DFT results

| compound | space group | case | theory | remark | formation energy [eV atom⁻¹] | experimental value |
|---|---|---|---|---|---|---|
| scandium tantalate (ScTaO$_4$) | Cmmm | - | LAK | - | -3.53 | - |
| ordered InSe$_{0.5}$S$_{0.5}$ | P-6m2 | - | r2SCAN+D4 | doubtful: it includes the strain energy of another functional's geometry | -0.70 | - |
| ordered Sn$_{1.5}$Ge$_{0.5}$C | Cmc2$_1$ | - | PET-MAD-S 1.6 (machine-learned potential) | - | 0.65 | - |
| Ge$_2$SbGaTe$_5$ | P3m1 | - | PET-OMat-S (machine-learned potential) | doubtful: it includes the strain energy of another functional's geometry | -0.12 | - |
| Ge$_2$VSbSe$_5$ | P3m1 | - | r2SCAN+rVV10 | doubtful: it includes the strain energy of another functional's geometry | -0.37 | - |
| Pd$_3$Cu$_3$Si$_2$ | Pmmm | - | SevenNet-l3i5 (machine-learned potential) | - | -0.30 | - |
| Au$_2$ZnSnO$_4$ | P-3m1 | - | PBE | - | -0.69 | - |
| ZrTiNbN$_3$ | P3m1 | - | PBEsol | - | -1.67 | - |
| HfSSe | P3m1 | - | LDA | - | -1.53 | - |
| LaAuAl | P6$_3$/mmc | - | r2SCAN | - | -0.77 | - |
| In3AlSbAs3 | P3m1 | - | PBEsol | - | -0.16 | - |
| CoPt$_2$Cu | R-3m | - | PET-OMat-S (machine-learned potential) | - | -0.10 | - |
| TiNi2Au | Fm-3m | - | PBEsol | - | -0.34 | - |
| ordered Mg$_{0.5}$Hg$_{0.5}$Se$_5$ | C2/m | - | MACE-MPA-0 (machine-learned potential) | - | -0.06 | - |
| SrCuPt | Imma | - | SevenNet-0 (machine-learned potential) | - | -0.52 | - |
| PbAl2HfO6 | P-3m1 | - | PBE | - | -2.55 | - |
| PtReSe$_2$Te$_2$ | Pm | - | rev-vdW-DF2 | - | -0.07 | - |
| Y2AlBN4 | Pm | - | PBEsol | - | -1.26 | - |
| ZnAl$_2$SnO$_6$ | P-3m1 | - | MACE-MPA-0+D3(BJ) (machine-learned potential) | - | -2.33 | - |
| Si5C4Ge | R3m | - | rVV10 | doubtful: it includes the strain energy of another functional's geometry | 0.00 | - |
| In$_3$Tl$_2$AlSb$_6$ | C222 | - | r2SCAN | - | -0.13 | - |
| PbSnCl$_6$ | R3 | - | PBEsol+D3(BJ) | - | -1.16 | - |
| SrIn$_2$TiO$_6$ | R32 | - | LAK | doubtful: it includes the strain energy of another functional's geometry | -2.36 | - |
| ScNbSi4 | I4/mmm | - | MACE-MPA-0 (machine-learned potential) | - | -0.19 | - |
| TiW$_2$ZrSi$_4$ | Pmm2 | - | PBE | - | -0.25 | - |
| MoFeCuZn | P4mm | - | PBEsol | - | 0.14 | - |
| LiCl | I4/mmm | - | PET-MAD-S 1.6 (machine-learned potential) | doubtful: it includes the strain energy of another functional's geometry | -2.02 | LiCl (Fm-3m): formation enthalpy -408.6 kJ/mol (298 K) |
| V$_2$FeO$_3$F$_3$ | P2$_1$ | - | PBE+U | - | -2.59 | - |
| Ba$_3$HfPb$_2$O$_9$ | P4/mmm | - | LAK | doubtful: it includes the strain energy of another functional's geometry | -2.54 | - |
| ZrNbTi$_2$Si$_4$ | Pmmm | - | PBE | - | -0.49 | - |
| α-cadmium sulfate | Pmn2$_1$ | - | PBE | - | -1.36 | formation enthalpy -1.612 eV/atom (single crystal, 298 K) |
| Zr$_3$Mn$_8$Si | P3m1 | FM state | PBEsol | - | -0.25 | - |